Computed values

With DFT-PBEsol, we obtain for VMn2Co intermetallic (space group Fm-3m) (remark: doubtful) a single-crystal elastic constant C12 of 143.4 GPa, a single-crystal elastic constant C44 of 115.2 GPa, a highest spin magnetic moment among all atomic sites of 1.996 μ_B, a VRH Poisson's ratio of 0.285, a longitudinal wave velocity of the polycrystalline aggregate of 6.343 km/s and a transverse elastic wave velocity in the polycrystal of 3.480 km/s.
With DFT-PBEsol, we obtain for iridium cobalt germanide (IrCoGe2) (space group Fm-3m) a single-crystal elastic constant C12 of 176.7 GPa, a single-crystal elastic constant C44 of 40.89 GPa, a highest spin magnetic moment among all atomic sites of 1.152 μ_B, a VRH Poisson's ratio of 0.411, a longitudinal wave velocity of the polycrystalline aggregate of 4.505 km/s and a transverse elastic wave velocity in the polycrystal of 1.752 km/s.
Calculations on RhPt2Zn intermetallic (space group I4/mmm) with DFT-PBEsol yield a single-crystal elastic constant C12 of 219.7 GPa, a single-crystal elastic constant C13 of 197.8 GPa, a single-crystal elastic constant C33 of 322.0 GPa, a single-crystal elastic constant C44 of 99.59 GPa, a highest spin magnetic moment among all atomic sites of 0.138 μ_B and a VRH Poisson's ratio of 0.355.
With DFT-PBEsol, we obtain for MnPtCuAl intermetallic (space group F-43m) a single-crystal elastic constant C12 of 164.8 GPa, a single-crystal elastic constant C44 of 104.2 GPa, a highest spin magnetic moment among all atomic sites of 3.478 μ_B and a VRH Poisson's ratio of 0.399.
With DFT-PBEsol, we obtain for TaMnRuGa (space group F-43m) a single-crystal elastic constant C12 of 188.8 GPa, a single-crystal elastic constant C44 of 129.8 GPa, a highest spin magnetic moment among all atomic sites of 0.909 μ_B, a VRH Poisson's ratio of 0.308, a longitudinal wave velocity of the polycrystalline aggregate of 5.594 km/s and a transverse elastic wave velocity in the polycrystal of 2.949 km/s.
With DFT-PBEsol, we obtain for MnCoPtGa intermetallic (space group F-43m) a single-crystal elastic constant C12 of 182.2 GPa, a single-crystal elastic constant C44 of 113.5 GPa, a highest spin magnetic moment among all atomic sites of 3.392 μ_B, a VRH Poisson's ratio of 0.345, a longitudinal wave velocity of the polycrystalline aggregate of 4.981 km/s and a transverse elastic wave velocity in the polycrystal of 2.422 km/s.
With DFT-PBEsol, we obtain for FeCoPt (space group P-6m2) a single-crystal elastic constant C12 of 155.7 GPa, a single-crystal elastic constant C13 of 123.8 GPa, a single-crystal elastic constant C33 of 478.8 GPa, a single-crystal elastic constant C44 of 67.40 GPa, a highest spin magnetic moment among all atomic sites of 2.686 μ_B and a VRH Poisson's ratio of 0.306.
Calculations on FeRhCoGa intermetallic (space group F-43m) with DFT-PBEsol yield a single-crystal elastic constant C12 of 191.3 GPa, a single-crystal elastic constant C44 of 119.3 GPa, a highest spin magnetic moment among all atomic sites of 2.994 μ_B, a VRH Poisson's ratio of 0.354, a longitudinal wave velocity of the polycrystalline aggregate of 5.571 km/s and a transverse elastic wave velocity in the polycrystal of 2.646 km/s.
Calculations on cobalt aluminum silicide (Co2AlSi) (space group Fm-3m) with DFT-PBEsol yield a single-crystal elastic constant C12 of 164.4 GPa, a single-crystal elastic constant C44 of 136.3 GPa, a highest spin magnetic moment among all atomic sites of 0.586 μ_B, a VRH Poisson's ratio of 0.282, a longitudinal wave velocity of the polycrystalline aggregate of 7.451 km/s and a transverse elastic wave velocity in the polycrystal of 4.104 km/s.